{"compound": "CuTaTe₂", "space_group": "P2₁/m, no. 11", "method": "r2SCAN+rVV10", "energy of formation [eV per atom]": -0.29}
{"compound": "LiLa₂Ru", "space_group": "Fm3̄m, no. 225", "method": "r2SCAN+rVV10", "energy of formation [eV per atom]": -0.09}